DFT results

AuHfNi (space group I4mm) by PBEsol + SOC → ħω_ph at 50% of cumulative ρ(77 K) 14 meV